First-principles data

Ca2Al2S2Se3 (No. 164) was studied in AK13, where its m_h* (harmonic average over directions) equals 0.961 m_0.

Within r²SCAN+D3(BJ), Mo2ReS4Se2 (Cm) (+1.5% biaxial strain in the (001) plane) is found to have a longest Se bond length in the first coordination shell of 2.534 Å and a perpendicular strain ε_⊥ along the (001) normal of -0.604 %.

NbPd2Au (No. 166) (in the VPd2Au lattice) was studied in PBEsol, where its θ_D from elastic constants equals 305.8 K.

MgCoCuZn (No. 47) was studied in r²SCAN (remark: doubtful: a missing or small moment may come from starting with too little spin, or none), where its ΔH_f equals 0.1 eV/atom.

Cu6MgGe (No. 123) was studied in PET-OMat-S (machine-learned potential), where its elastic stiffness c44 equals 65.46 GPa, its Poisson's ratio from the Hill-averaged bulk and shear moduli equals 0.367, its longitudinal wave velocity of the polycrystalline aggregate equals 4.548 km/s, its transverse sound velocity v_t of the polycrystalline aggregate equals 2.087 km/s and its θ_D from elastic constants equals 297.9 K.

Cd3MnS3Se (P4/mmm) was studied in vdW-DF2 (remark: not the ground state), where its density of states within about 0.2 eV of the Fermi energy equals 0.093 states/eV per atom, its spin polarization near E_F equals 69.26 % and its highest spin moment of any atom equals 4.679 Bohr magnetons.

Within HSE06+D3(BJ), HfTi2Se6 (No. 162) (P-31m ordered phase, 67% dissimilar pairs) (remark: doubtful) is found to have a calculated energy gap of 0.4 eV.

Ta3W3Ti2 (No. 71) (external pressure of 4 GPa) was studied in r²SCAN, where its cell volume per atom equals 17 Å3/atom.

Within SevenNet-l3i5 (machine-learned potential), W3Mo2 (No. 69) (-0.75% [001] uniaxial strain) is found to have a cell volume per atom of 16 Å3/atom.

molybdenum iron boride (No. 127) (+0.8% (110) biaxial strain) was studied in WC, where its magnetic moment equals 0.4 μ_B/atom.

Within B3PW91, SiSn (No. 186) (+3% (0001) biaxial strain) is found to have a calculated energy gap of 0.7 eV.

Within r²SCAN, HfZr2Ag (No. 123) (-1% (110) biaxial strain) is found to have a lattice constant a of 3.188 Å, a c lattice constant of 8.335 Å, a density of 9.190 g/cm3, an average nearest-neighbor distance ⟨d_NN⟩ of 3.028 Å, a minimum distance from Ag to its nearest neighbors of 3.003 Å and a longest Ag bond length in the first coordination shell of 3.188 Å.

Within r²SCAN, ZrCo2Ge3 (No. 139) (-2% (001) biaxial strain) is found to have a lattice constant a of 3.837 Å, a c lattice constant of 24.09 Å, a density of 7.994 g/cm3, an average nearest-neighbor distance ⟨d_NN⟩ of 2.373 Å, a minimum distance from Co to its nearest neighbors of 2.255 Å and a longest Co bond length in the first coordination shell of 2.335 Å.

Nb2NiBi (P21/m) (+1% biaxial strain in the (010) plane, other dimensions held) was studied in v2-sregTM, where its density of states within about 0.2 eV of the Fermi energy equals 0.860 states/eV per atom.

TaWCo6 (I4mm) was studied in EAM (force field), where its G_VRH equals 49.49 GPa, its modulus of elasticity (Hill average) equals 137.7 GPa, its elastic stiffness c11 equals 223.3 GPa, its elastic stiffness c12 equals 209.3 GPa, its elastic stiffness c13 equals 196.8 GPa and its elastic stiffness c33 equals 241.7 GPa.

NbIrPb (No. 216) was studied in PBEsol, where its bulk modulus K equals 175 GPa.

Within PET-OMAD-S (machine-learned potential), Ta8Hg (No. 139) is found to have a lowest zone-center optical phonon frequency (negative if imaginary) of 54.25 1/cm.

Within PBEsol, AuSn2Bi (P4/mmm) is found to have a density of 10.78 g/cm3, an average nearest-neighbor distance ⟨d_NN⟩ of 3.104 Å, a lattice constant a of 3.453 Å, a c lattice constant of 8.311 Å and a shortest interatomic distance involving Au of 2.991 Å.

Within mTASK, barium selenide (No. 194) is found to have a m_h* (harmonic average over directions) of 0.641 m_0.

Within EAM (force field), Au4AgCuAl2 (No. 166) (applied [11-20]–[1-100] shear of +2.25%) is found to have an energy relative to the unstrained structure of 0.647 meV/atom and a σ_shear of 0.559 GPa.

Within HSE06+D3(BJ), C50H56F4N4S2 (No. 2) is found to have a calculated minimum direct band gap of 0.751 eV.

Within HSE06, Mg8Cu5AuGe2 (No. 12) is found to have a density of states within about 0.4 eV of the Fermi energy of 0.231 states/eV per atom.

Within r²SCAN, MoWO6 (No. 99) (-2.4% [110] uniaxial strain) (remark: doubtful: two programs disagree under PBEsol) is found to have a m_h* (harmonic average over directions) of 2.481 m_0 and an energy relative to the unstrained structure of 11.88 meV/atom.

Pt4Co4Al (No. 139) was studied in PBEsol, where its cell volume per atom equals 13 Å3/atom.

Within GW (G0W0@HSE06), LiFeS2 (I-42d) is found to have a calculated minimum direct band gap of 3.563 eV.

Within PET-MAD-S 1.6 (machine-learned potential), Mg3Cu4Al (I4/mmm) is found to have an elastic stiffness c44 of 75.89 GPa, a Poisson's ratio from the Hill-averaged bulk and shear moduli of 0.277, a longitudinal wave velocity of the polycrystalline aggregate of 5.317 km/s, a transverse sound velocity v_t of the polycrystalline aggregate of 2.954 km/s and a θ_D from elastic constants of 402.1 K.

Within PET-OMat-S (machine-learned potential), trinickel tetraselenide (No. 227) ((001) plane strained biaxially by +1.5%, remaining dimensions unchanged) is found to have an energy relative to the unstrained structure of 5.091 meV/atom and an average of the two in-plane principal stresses (tension taken as positive) of 2.973 GPa.

Within WC, SrAgAuSiTe3Se (No. 1) is found to have an effective mass of electrons of 0.48 m_0.

Si2HCl5 (No. 14) was studied in rVV10 (remark: doubtful), where its effective mass of electrons equals 1.99 m_0.

In2STe2 (R-3m) was studied in r²SCAN+rVV10, where its ΔH_f equals -0.4 eV/atom.

Within HSE06, Na5CuN2 (No. 139) (external pressure of 6 GPa) (remark: doubtful) is found to have a calculated energy gap of 0.3 eV.

Within PBEsol, Ta2WMo6 (No. 12) is found to have a calculated energy gap of 0.0 eV.